DFT results

- AlHBr/Mo(110): rev-vdW-DF2 (remark: a bond is so stretched that an adsorbate may be little more than its pieces; some starts fell apart, so it may be short-lived) shortest Al–Mo bond length between adsorbate and surface 2.61 Å, shortest Br–Mo bond length between adsorbate and surface 2.67 Å, Al-H bond length of the adsorbed species 1.59 Å